We ran r2SCAN on Ir Σ5 (001) twist GB (fcc) with Mn (Γ = 1/0.74 atoms/nm²) (remark: not checked against measurements) and found that its free-surface segregation energy from a substitutional site in bulk Ir (negative if bound) (solute at its most stable site on either fracture surface) is -0.39 eV.
When gaseous Ru(NMe2) (name: (dimethylamido)ruthenium) is calculated with ωB97M-V//ωB97X-D3(BJ) (remark: not checked against measurements; a ground state's spin is unsure), the adiabatic ionization energy is 6.75 eV.
When the reaction SiH4(g) → SiH3* + H* (dissociative adsorption) at the two atoms of one dimer (bare Ge and bare Ge) on Si(001)-(2×1) with all other surface sites capped by H (lateral cell area of 2.36 nm²) is calculated with RPBE//r2SCAN+rVV10 (remark: not checked against measurements), the adsorption energy before reaction (negative if bound) is 0.07 eV and the reaction energy (from the separated reactants to the product) is -1.14 eV.
We ran RPBE//rev-vdW-DF2 on TaNBr3* + H* → TaNBr2* + HBr* on the N-terminated ε-TaN(10-11) surface (remark: this method puts whole depositions too far uphill) and found that its reaction energy (each species adsorbed separately) is 2.02 eV.
When gaseous TeH⁺ (triplet, cation of: tellurium monohydride) is calculated with ωB97M-V//ωB97X-D3(BJ) (remark: the singlet is spin-contaminated, so the true gap is probably about twice this), the electronic energy of the singlet relative to the triplet is 0.34 eV.
When Al replacing Si in 4H-CSi (4H host, 0 charge state, spin-1/2 center at the silicon h site, symmetry close to C1) is calculated with r2SCAN on HSE06 geometries (remark: the cell is far too small for this state; sensitive to the k-mesh), the net spin on all the Al atoms is 0.01 electrons, the net spin on all the C atoms is 0.96 electrons and the net spin on all the Si atoms is 0.02 electrons.
We ran r2SCAN+rVV10 on the reaction Si-CH3 + NH3 → Si-NH2 + CH4 of one molecule with one Si-CH3 bond in Si22C22O33H66 supercell representing low-k OSG (SiCOH) with one terminal methyl per Si (at the TS, single site selected for low ETS, initial d(Si–C) = 1.84 Å, attacked Si bonded to 3 O + 1 C, leaving C to 3 H + 1 Si at θ = 110°, 111°, 113° from this bond) (remark: the glass is a bond-switching model) and found that its imaginary wavenumber with the rest of the glass held still is 933 cm-1, its distance from the attacked Si to the leaving C is 2.47 Å, its distance from the attacked Si to the molecule's N is 1.83 Å, its distance from the molecule's N to the transferred H is 1.14 Å and its distance from the leaving C to the transferred H is 1.60 Å.
We ran DD-r2SCAN on P on O's site in wurtzite ZnO (P63mc) (in its lowest form at each charge) (remark: not checked against measurements) and found that its lowest principal value of the elastic dipole (positive if it expands the crystal) (charge -1, Fermi level at the valence band top) is 12.8 eV, its middle principal value of the elastic dipole (positive if it expands the crystal) (charge -1, Fermi level at the valence band top) is 12.8 eV and its highest principal value of the elastic dipole (positive if it expands the crystal) (charge -1, Fermi level at the valence band top) is 13.5 eV.